Calculated properties

A Ga atom (bonded to 4 O; 3.73 Å from the defect) at an O vacancy (charge 0; the missing O was bonded to 3 Ga; nearest metals Ga at 1.6 Å, Ga at 1.6 Å, Ga at 2.9 Å, Zn at 3.7 Å and Ga at 3.7 Å) in amorphous GaZnO_x (Ga/Zn = 5/1) was studied in LAK on r2SCAN geometries (remark: such values missed their lab check; a learned potential made the glass), where its nuclear quadrupole coupling constant C_Q of ⁷¹Ga equals 10.5 MHz.